According to PBEsol, cubic LaRhTe (No. 216) has a minimum optical phonon frequency ω_min at the Γ point (imaginary modes negative) of 99.61 cm^-1 and an extraordinary minus ordinary refractive index of 0.000.